Calculated properties

Task: estimate the r²SCAN+rVV10 result for the reaction [C4H9S]* + Hf(NEtMe)4 → NEtMe* + [C4H9S]Hf(NEtMe)3* (Hf(NEtMe)4 = tetrakis(ethylmethylamido)hafnium) at a full inhibitor layer of butanethiol (bound by BuSH → C4H9S* + ½ H2; 6.1 per nm²), less one molecule per cell, on clean (111) facet of Cu (surface cell area 1.48 nm²) (remark: a surface atom is drawn up, over an unknown barrier; an inhibitor lifts off the surface, over an unknown barrier; an unconfirmed saddle).
Answer: partial charge of the reacting Cu atom at the transition state from Bader analysis 0.40 e, partial charge of the reacting S atom at the transition state from Bader analysis -0.55 e, partial charge of the reacting Hf atom at the transition state from Bader analysis 2.33 e and partial charge of the reacting N atom at the transition state from Bader analysis -1.17 e